Calculated properties

amorphous SiO₂ with a methylated surface, used as a model of SiOCH, having 2.8 Si-CH₃ and 1.4 OH per square nanometer, reaction O-H* + Ru(dmpd)2 → O-Ru(dmpd)* + Hdmpd (Ru(dmpd)2 = bis(2,4-dimethylpentadienyl)ruthenium), A = 1.45 nm² per cell by HSE06-D3(BJ)//r2SCAN+rVV10 (remark: r2SCAN+rVV10 missed its lab check on barriers; one patch of a glass that a learned potential made; the saddle may be that of another motion; the slab may have a lower form) → surface reaction barrier starting from the adsorbed state 1.36 eV, transition-state energy referenced to the reactants at infinite separation 0.35 eV
bare germanium (001) wafer surface, 2×1 reconstructed, reaction GeH4(g) → GeH3* + H* (dissociative adsorption) at neighbouring atoms of two dimers in one row (bare Ge and bare Ge), A = 2.56 nm² per surface cell by r2SCAN+rVV10 (remark: this method missed its lab check on barriers) → barrier height referenced to the adsorbed state 0.63 eV, apparent barrier referenced to separated reactants 0.23 eV, reverse barrier 1.69 eV, energetic span of the reaction path (largest rise from any state to a later one) 0.63 eV
OH-terminated amorphous TiO₂ (4.1 OH nm⁻²), reaction O-H* + MoO2(acac)2 → O-MoO(OH)(acac)2* (MoO2(acac)2 = bis(acetylacetonato)dioxomolybdenum), A = 1.46 nm² per cell by r2SCAN+rVV10 (remark: this method missed its lab check on barriers; a higher saddle may lie on the way; a lower path may exist; a lower, reacted state exists; one patch of a glass that a learned potential made) → surface reaction barrier starting from the adsorbed state 1.19 eV
Si(001)-(2×1) with all other surface sites capped by Br, reaction Si2H6(g) → Si2H5* + H* (dissociative adsorption) at the two atoms of one dimer (bare Si and bare Si), A = 2.36 nm² per surface cell by HSE06-D3(BJ)//r2SCAN+rVV10 with a ωB97M-V cluster correction (remark: r2SCAN+rVV10 missed its lab check on barriers) → barrier height referenced to the adsorbed state 0.29 eV, apparent barrier referenced to separated reactants -0.44 eV, reverse barrier 2.07 eV, energetic span of the reaction path (largest rise from any state to a later one) 0.29 eV
Si(001)-(2×1) with SB steps having rebonded edges and Cl passivation away from the reaction site, reaction CH3* + H* → CH4(g) (recombinative desorption) at two neighbouring rebonded atoms at a step's foot (Ge-CH3 and Ge-H), A = 4.73 nm² per surface cell by r2SCAN+rVV10 (remark: this method missed its lab check on barriers; a state with two lone dangling bonds may have a lower, spin-polarized form) → activation energy 2.42 eV, backward barrier from the adsorbed products 1.13 eV
bare Ru(0001), reaction C6H6N* + NH3 → aniline + NH2* at a full inhibitor layer of aniline (bound by aniline → C6H6N* + ½ H2; 1.9 per nm²), 1.57 nm² cell by rev-vdW-DF2//r2SCAN+rVV10 (remark: r2SCAN+rVV10 missed its lab check on layers' densities and losses) → surface reaction barrier starting from the adsorbed state 0.29 eV, transition-state energy referenced to the reactants at infinite separation -0.57 eV, energy change of reaction from isolated reactants to adsorbed products -0.61 eV, net reaction energy with reactants and products at infinite separation 1.79 eV, byproduct desorption energy, E_des 2.40 eV
amorphous HfO2 with 6.7 OH per nm², etch step *Hf + *OH + HF(g) + H2O(g) → *Hf-F + H2O(g) + H2O(g) (HF turning OH into H2O, with H2O as the proton's relay), 1.19 nm² cell by rev-vdW-DF2//r2SCAN+rVV10 (remark: not checked against measurements; one patch of a glass that a learned potential made; the barrier may be largely the molecule's release from another site) → E(TS) − E(adsorbed state) 0.37 eV, energy of the TS referenced to the separated reactants -1.17 eV, backward barrier from the adsorbed product state 0.39 eV
amorphous Si₂N₂O (1.7 NH₂/nm², 3.4 OH/nm², 3.4 NH/nm²), reaction N-H* + Si3H8 → N-SiH(SiH3)2* + H2, A = 1.18 nm² per cell by HSE06-D3(BJ)//r2SCAN+rVV10 (remark: r2SCAN+rVV10 missed its lab check on barriers; its edge-sharing tetrahedra may be unusually reactive; one patch of a glass that a learned potential made; the slab has a lower form) → surface reaction barrier starting from the adsorbed state 1.66 eV, transition-state energy referenced to the reactants at infinite separation 0.93 eV
amorphous Si3N4 with 4.3 NH2 and 4.3 NH per nm², carrying the product of N-H* + Mo(NtBu)2(NMe2)2 → N-Mo(NtBu)2(NMe2)* + HNMe2, reaction Mo(NtBu)2(NMe2)* + H2 → MoH(NtBu)(NHtBu)(NMe2)*, A = 2.33 nm² per cell by optB88-vdW//r2SCAN+rVV10 (remark: not checked against measurements; its edge-sharing tetrahedra may be unusually reactive; one patch of a glass that a learned potential made; the slab has a lower form) → surface reaction barrier starting from the adsorbed state 1.37 eV, transition-state energy referenced to the reactants at infinite separation 1.25 eV, energy change of reaction from isolated reactants to adsorbed products 0.35 eV
amorphous Al2O3 with 7.2 OH per nm², reaction WOCl4 → WOCl3* + Cl* (with one of the surface's O pulled off it and onto the W in the product's settled form), 1.11 nm² cell by ωB97M-V//r2SCAN+rVV10 (remark: r2SCAN+rVV10 missed its lab check on barriers; a higher saddle may lie on the way; includes a surface proton's move; one patch of a glass that a learned potential made; other bonds change too; the slab has a lower form) → surface reaction barrier starting from the adsorbed state 0.64 eV
m-ZrO₂(1̄11) hydroxylated with 4.5 bridging OH nm⁻², reaction SiMe2(NMe2)2 → SiMe2(NMe2)* + NMe2* (SiMe2(NMe2)2 = bis(dimethylamino)dimethylsilane), A = 1.33 nm² per cell by rev-vdW-DF2//r2SCAN+rVV10 (remark: r2SCAN+rVV10 missed its lab check on barriers; a lower path may exist; includes a rearrangement of the surface) → surface reaction barrier starting from the adsorbed state 1.68 eV
TiN(100) (clean surface), reaction Hf(NMe2)4 → C8H23HfN4* + H* (by C-H scission, on the surface's metal atoms; Hf(NMe2)4 = tetrakis(dimethylamido)hafnium) at a full inhibitor layer of aniline (bound by aniline → C6H6N* + ½ H2; 4.5 per nm²), A = 1.78 nm² per cell by rev-vdW-DF2//r2SCAN+rVV10 (remark: not checked against measurements; from a constrained structure, not a true saddle; its electronic state is in doubt) → surface reaction barrier starting from the adsorbed state 3.59 eV
pristine Mo(110), reaction MoOCl4 → MoOCl3* + Cl* at a full inhibitor layer of butanal (bound by butanal → C4H7O* + ½ H2; 5.9 per nm²), A = 1.54 nm² per cell by optB88-vdW//r2SCAN+rVV10 (remark: not checked against measurements; an unconfirmed saddle; the adsorbed precursor is ionized, so this holds only at about one per cell; the inhibitors move aside, over an unknown barrier) → surface reaction barrier starting from the adsorbed state 2.01 eV
unterminated a-InGaZnO₄ slab, etch step CF3I(g) → CF3 (on 1 O) + I (on 2 Zn) (CF3I breaking its C-I bond), simulation cell of 1.16 nm² by HSE06-D3(BJ)//r2SCAN+rVV10 (remark: not checked against measurements; one patch of a glass that a learned potential made) → E_act (adsorbed reactants → TS) 1.79 eV, ΔE‡ measured from the separated reactants 0.77 eV, reverse barrier 3.93 eV
AlN(101̄0) with all outermost Al and N atoms singly capped by F and H respectively, etch step *AlF + *NH + HF(g) + HF(g) → *AlF-F + *NH-H + HF(g) (HF splitting its H-F bond over AlF and NH, with a second HF as the proton's relay), simulation cell of 0.93 nm² by r2SCAN+rVV10 (remark: not checked against measurements) → E_act (adsorbed reactants → TS) 2.04 eV, ΔE‡ measured from the separated reactants 0.93 eV, backward barrier from the surface-bound products 0.39 eV
otherwise clean silicon (001)-2×1 surface with one phosphorus atom just beneath the site, reaction H* + H* → H2(g) (recombinative desorption) at neighbouring atoms of two dimers in one row (Si-H and Si-H), A = 2.36 nm² per surface cell by HSE06-D3(BJ)//r2SCAN+rVV10 (remark: r2SCAN+rVV10 missed its lab check on barriers; a bare dimer is flat rather than buckled in some state; its electronic state is in doubt) → activation energy 2.45 eV, backward barrier from the adsorbed products 0.21 eV
otherwise H-passivated 4H-SiC(0001) surface with bilayer-high steps, reaction C2H2(g) → C2H2* (addition to dangling bonds; one C atom bonds to each site) at two neighbouring atoms of a step's edge (bare C and bare C), A = 2.62 nm² per surface cell by r2SCAN+rVV10 (remark: this method missed its lab check on barriers; a spin crossing wasn't calculated) → barrier height referenced to the adsorbed state 0.32 eV, apparent barrier referenced to separated reactants 0.12 eV, reverse barrier 4.09 eV, energetic span of the reaction path (largest rise from any state to a later one) 0.32 eV
hydroxylated rutile SnO₂(110) (4.7 terminal OH nm⁻², 4.7 bridging OH nm⁻²), reaction O-H* + InCl3 → O-InCl2* + HCl (first ligand exchange), A = 1.29 nm² per surface cell by HSE06-D3(BJ)//r2SCAN+rVV10 (remark: r2SCAN+rVV10 missed its lab check on barriers; other bonds change too; sensitive to the slab's thickness) → barrier height referenced to the adsorbed state 1.17 eV, apparent barrier referenced to separated reactants -0.77 eV, backward barrier from the adsorbed products 0.11 eV, overall energy barrier including desorption (largest rise from any state to a later one) 1.31 eV
pristine Pt(111), reaction SiMe2(NMe2)2 → C6H17N2Si* + H* (by C-H scission; SiMe2(NMe2)2 = bis(dimethylamino)dimethylsilane), A = 1.07 nm² per cell by r2SCAN+rVV10 (remark: this method missed its lab check on barriers; its electronic state is in doubt) → surface reaction barrier starting from the adsorbed state 0.60 eV, transition-state energy referenced to the reactants at infinite separation -1.48 eV